Computed values

transition-state theory on HSE06-D3(BJ)//r²SCAN+rVV10 with a CCSD(T) cluster correction gives the etch step (*Si)(*SiH)2SiF + H2O(g) → (*Si)(*SiH)SiF(OH) + *SiH2 (H2O breaking the Si-Si chain bond) on Si(110):H (1 H per top Si) (1.25 nm² surface cell) (remark: r2SCAN+rVV10 missed its lab check on barriers) a log10 of the rate of passage through the TS in s⁻¹ per free site from the gas-phase reactant at 1 Torr and 25 °C of -29.1, a log10 of the rate of passage through the TS in s⁻¹ per free site from the gas-phase reactant at 1 Torr and 250 °C of -15.6, a log10 of the rate of passage through the TS in s⁻¹ per free site from the gas-phase reactant at 1 Torr and 600 °C of -8.3, a log10(k/s⁻¹) for barrier crossing from the adsorbed state at 25 °C of -22.9 and a log10(k/s⁻¹) for barrier crossing from the adsorbed state at 250 °C of -8.6.
transition-state theory on ωB97M-V//r²SCAN+rVV10 predicts that the reaction O-Hf(C5H5)(OH)2* + H2O → O-Hf(OH)3* + CpH (co-reactant's ligand exchange; following O-H* + HfCp(NMe2)3 → O-Hf(C5H5)(NMe2)2* + HNMe2 and then O-Hf(C5H5)(NMe2)2* + H2O → O-Hf(C5H5)(NMe2)(OH)* + HNMe2 and then O-Hf(C5H5)(NMe2)(OH)* + H2O → O-Hf(C5H5)(OH)2* + HNMe2; the grafted Hf is bonded to one O of the surface) on α-cristobalite SiO2(101) terminated by 4.9 non-geminal single silanol groups per nm² (1.63 nm² surface cell) (remark: r2SCAN+rVV10 missed its lab check on barriers; a higher saddle may lie on the way) has a log rate (base 10, s⁻¹ per free site) with the gas at 1 Torr as the initial state, at 100 °C of -6.9, a log rate (base 10, s⁻¹ per free site) with the gas at 1 Torr as the initial state, at 200 °C of -5.0, a log rate (base 10, s⁻¹ per free site) with the gas at 1 Torr as the initial state, at 300 °C of -3.7, a log rate (base 10, s⁻¹ per free site) with the gas at 1 Torr as the initial state, at 400 °C of -2.8, a log10(k/s⁻¹) from the adsorbed state at 100 °C of -4.4 and a log10(k/s⁻¹) from the adsorbed state at 200 °C of -0.7.